Computed values

Q: What does r²SCAN give for a neutral Mn interstitial in CsLiMnTe2 (space group I-4m2) (45-atom cell) (remark: not the ground state)?
A: The maximum change in position of a host atom is 3.018 Å.

Q: What does r²SCAN give for a neutral nitrogen monovacancy (V(N)) (next to 1 Al) in In3Al3N4P2 (space group P1) (24-atom cell)?
A: The maximum change in position of a host atom is 0.144 Å.